DFT results

Crystal  Symmetry  Functional  Average volume per atom [Å³ per atom]
LiTcF6  Fm-3m  MS1  14
Bi2Te2Se  Immm  PBEsol  33